Simulation summary

## one bromine atom introduced into the amorphous TaN structure, average over simulation cells, zero-point energy not included
PBEsol on rescaled r2SCAN geometries results
remark: not checked against measurements; a site's energy may be too low, if the glass itself settled; a most stable site has a host atom moved to another place, and a lower one may have been missed; a cell of the glass isn't fully settled; a learned potential made the glass
solution energy at the most stable site (per atom, from Br2 gas): -0.08 eV

## an extra B atom in amorphous WN, in one cell, at the most stable site, with nearby atoms W 2.05, W 2.13, W 2.29, W 2.30, W 2.38, W 2.52 Å away, without zero-point energy
RPBE on rescaled r2SCAN geometries results
remark: not checked against measurements; a most stable site has a host atom moved to another place, and a lower one may have been missed; a learned potential made the glass
solution energy at the most stable site (per atom, from α-rhombohedral B): -0.29 eV

## one oxygen atom introduced into the amorphous Ta36Si14N50 structure, in one cell, at the most stable site, with nearby atoms Si 1.66, Ta 2.09, Ta 2.40 Å away, without zero-point energy
PBEsol on rescaled r2SCAN geometries results
remark: not checked against measurements; a most stable site has a host atom moved to another place, and a lower one may have been missed; a learned potential made the glass
solution energy at the most stable site (per atom, from triplet O2 gas): -3.90 eV

## an extra Br atom in amorphous Ta36Si14N50, in one cell, at the most stable site, with nearby atoms Ta 2.60, Ta 2.65, Ta 2.75, N 2.82, Ta 2.91, N 2.92, N 2.93, N 2.99 Å away, without zero-point energy
DFT (r2SCAN) results
remark: not checked against measurements; a most stable site has a host atom moved to another place, and a lower one may have been missed; a learned potential made the glass
solution energy at the most stable site (per atom, from Br2 gas): -0.69 eV

## an extra C atom in amorphous W36Si14N50, in one cell, at the most stable site, with nearby atoms Si 1.82, W 2.19, W 2.20, W 2.31, W 2.45, W 2.71 Å away, without zero-point energy
RPBE on rescaled r2SCAN geometries results
remark: not checked against measurements; the glass itself settled at a site, which makes this unsure; a cell of the glass isn't fully settled; a learned potential made the glass
solution energy at the most stable site (per atom, from diamond): 0.19 eV

## one carbon atom introduced into the amorphous Ru70Ta30 structure, average over simulation cells, zero-point energy not included
PBEsol on rescaled r2SCAN geometries results
remark: not checked against measurements; a learned potential made the glass
solution energy at the most stable site (per atom, from diamond): -0.26 eV

## one chlorine atom introduced into the amorphous W4N structure, in one cell, at the most stable site, with nearby atoms W 2.41, W 2.44, W 2.46, W 2.54, N 2.76, W 2.91, W 2.94 Å away, without zero-point energy
PBEsol on rescaled r2SCAN geometries results
remark: not checked against measurements; a most stable site has a host atom moved to another place, and a lower one may have been missed; a learned potential made the glass
solution energy at the most stable site (per atom, from Cl2 gas): 0.71 eV

## an extra S atom in amorphous Ta4N5, in one cell, at the most stable site, with nearby atoms Ta 2.45, Ta 2.47, Ta 2.53, Ta 2.54, Ta 2.62, N 2.77 Å away, without zero-point energy
DFT (r2SCAN) results
remark: not checked against measurements; a most stable site has a host atom moved to another place, and a lower one may have been missed; a learned potential made the glass
solution energy at the most stable site (per atom, from triplet S2 gas): -2.32 eV